First-principles data

Task: estimate the BLYP result for VCu3 in P63/mmc, no. 194 (remark: doubtful: it includes the strain energy of another functional's geometry).
Answer: formation enthalpy 0.18 eV per atom